Computed values

Ca2Pb2TeS3 in I4/mmm was studied in DFT (r2SCAN), where its bulk modulus B0 equals 52 GPa. HgZn4SeTe4 in R3m, #160 was studied in PET-OMat-S+D3(BJ) (machine-learned potential), where its bulk modulus B0 equals 47 GPa. Ni8SnAs2 in P-1, #2 was studied in PET-OMat-S (machine-learned potential), where its bulk modulus B0 equals 164 GPa. Within PET-OMat-S+D3(BJ) (machine-learned potential), Zr2I2BrCl in P1, #1 is found to have a bulk modulus B0 of 27 GPa. Within MACE-MPA-0 (machine-learned potential), B8C4Se3S in C2, #5 is found to have a bulk modulus B0 of 202 GPa. Within DFT (r2SCAN), LiLuSe2 in R-3m is found to have a bulk modulus B0 of 46 GPa. Within MACE-MPA-0 (machine-learned potential), HfV2O6 in C2/m, #12 is found to have a bulk modulus B0 of 118 GPa. Within DFT-PBEsol, CaAgAsO4 in I-4, #82 is found to have a bulk modulus B0 of 50 GPa. Within EAM (force field), TaCu2Co3Al3 in Amm2, #38 (remark: doubtful: it relaxed to a cell whose proportions differ from the given one's by over 8%) is found to have a bulk modulus B0 of 96 GPa. Co4FeNi3 in P-6m2, #187 was studied in SevenNet-l3i5 (machine-learned potential), where its bulk modulus B0 equals 188 GPa. Within hybrid DFT (HSE06), Cs2AuCuSeS in P1, #1 is found to have a bulk modulus B0 of 14 GPa. Within DFT-PBEsol, Ti4C2SSe in P-6m2, #187 is found to have a bulk modulus B0 of 186 GPa.